Calculated properties

Calculations on AlSiTe in R-3m with r2SCAN+rVV10 yield a formation energy of -0.29 eV atom⁻¹.